Simulation summary

At the PBEsol level, rock-salt rubidium bromide shows a Poisson's ratio (Hill) of 0.286, a longitudinal wave speed c<sub>L</sub> in a polycrystal of 2.602 km/s, a polycrystalline transverse sound velocity of 1.423 km/s and a Θ<sub>D</sub> (elastic) of 138.1 K. When RbBr (Fm-3m) is measured, the Poisson's ratio is 0.301 (rock salt, single crystal, 300 K, Hill average of measured single-crystal constants, ultrasonic pulse), the longitudinal speed of sound is 2.587 km/s (NaCl structure, polycrystal, derived from elastic constants and density, VRH average), the transverse speed of sound is 1.37 km/s (B1, polycrystal) and the Debye temperature is 136 K (NaCl structure, 298 K, from elastic constants, from room-temperature elastic constants).